| formula | symmetry | theory | result |
|---|---|---|---|
| intermetallic Fe2Pt3 | Fdd2, orthorhombic | r2SCAN | N(EF) with SOC 0.66 per eV per atom; atomization energy per atom with SOC 5.15 eV/atom |
| intermetallic IrPtAg | P4/nmm, tetragonal | r2SCAN | N(EF) with SOC 0.58 per eV per atom |
| calcium palladium silver antimonide (Ca2Pd4AgSb3) | P-4m2, tetragonal | r2SCAN | N(EF) with SOC 0.46 per eV per atom |
| tantalum niobium germanide (TaNb6Ge) | R-3m, rhombohedral | r2SCAN | N(EF) with SOC 0.77 per eV per atom |
| intermetallic Ba3Pd7Pt2 | R-3m, rhombohedral | r2SCAN | N(EF) with SOC 0.72 per eV per atom |
| lithium mercury cadmium fluoride (LiHg2CdF8) | P-1, triclinic | r2SCAN | N(EF) with SOC 0.36 per eV per atom |
| lanthanum gold germanide (La2AuGe2) | C2/m, monoclinic | r2SCAN | N(EF) with SOC 0.37 per eV per atom |
| zinc indium antimonide (ZnInSb) | Pnma, orthorhombic | r²SCAN+rVV10 | N(EF) with SOC 0.09 per eV per atom |
| intermetallic CaPd2Au | P4/mmm, tetragonal | r2SCAN | N(EF) with SOC 0.30 per eV per atom |
| NbVIr2 | P4/mmm | r2SCAN | N(EF) with SOC 0.52 per eV per atom; atomization energy per atom with SOC 6.54 eV/atom |
| titanium tantalum niobium boride (Ti2Ta2NbB6) | Cmmm, orthorhombic | r2SCAN | N(EF) with SOC 0.19 per eV per atom; atomization energy per atom with SOC 7.10 eV/atom |
| intermetallic Ni4IrZn5 | P4/mmm, tetragonal | r2SCAN | N(EF) with SOC 0.41 per eV per atom; atomization energy per atom with SOC 3.44 eV/atom |
| intermetallic Ba2AuGa5 | Cmcm, orthorhombic | r2SCAN | N(EF) with SOC 0.40 per eV per atom |
| intermetallic Hf3Cu2Zn9 | Immm, orthorhombic | r2SCAN | N(EF) with SOC 0.42 per eV per atom; atomization energy per atom with SOC 3.00 eV/atom |
| iron tin phosphide (Fe4SnP12) | Im-3, cubic | r2SCAN | N(EF) with SOC 0.18 per eV per atom |
| VCo2Ir | P4/mmm | r2SCAN | N(EF) with SOC 0.65 per eV per atom; atomization energy per atom with SOC 5.29 eV/atom |
| VIrGa | Cmcm | r2SCAN | N(EF) with SOC 0.51 per eV per atom |
| NiRhIr4 | P4/mmm | r2SCAN | N(EF) with SOC 0.95 per eV per atom; atomization energy per atom with SOC 5.90 eV/atom |
| V3Mo2Au | P4/mmm | r2SCAN | N(EF) with SOC 0.65 per eV per atom |
| intermetallic Pu3Au4Al2 | C2/m, monoclinic | r2SCAN | N(EF) with SOC 1.02 per eV per atom |
| intermetallic Y2NiIr2 | Immm, orthorhombic | r2SCAN | N(EF) with SOC 0.52 per eV per atom; atomization energy per atom with SOC 5.81 eV/atom |
| intermetallic HfNb2Ga2 | P4/mbm, tetragonal | r2SCAN | N(EF) with SOC 0.61 per eV per atom |
| intermetallic La2MgPt2Al3 | Cm, monoclinic | r2SCAN | N(EF) with SOC 0.74 per eV per atom; atomization energy per atom with SOC 4.73 eV/atom |
| yttrium antimonide (Y5Sb3) | Pnma, orthorhombic | r²SCAN+rVV10 | N(EF) with SOC 0.67 per eV per atom |